Computed values

Calculations on cubic AuIrV6 (space group Pm-3) with GGA-PBEsol yield a bulk modulus B0 of 234 GPa.